Q: What does r2SCAN with semicore states give for an O atom (bonded to 1 In, 1 Ga and 2 Zn at 1.87 to 2.38 Å) in amorphous InGaZnO4 (defect-free, quenched sample 7) (remark: such values missed their lab check; a learned potential made the glass)?
A: The ¹⁷O quadrupole coupling C_Q (eQV_zz/h) is 4.10 MHz.